PBE+D3(BJ) gives a 2D sheet of NbS2 (two layers, parallel, S over a hollow) a work function of 6.08 eV. PBE+D3(BJ) gives a sheet of NbNBr (two layers, parallel, Br over Nb) (remark: doubtful) a work function of 4.73 eV. MS2 predicts that a 2D sheet of HfSTe has a work function of 4.78 eV. PBE+D3(BJ) predicts that a 2D sheet of TaS2 (two layers, turned 180°, S over Ta) has a work function of 5.94 eV.